{"compound": "ScIn2GaN4", "space_group": "Cm", "system": "-1.5% biaxial strain in the (001) plane", "method": "GLLB-SC", "electron effective mass [m0]": 0.18}
{"compound": "Cs2 F6 Pd1", "space_group": "Fm-3m, no. 225", "system": "+2% uniaxial strain along [111], other dimensions held", "method": "r²SCAN", "electron effective mass [m0]": 3.38}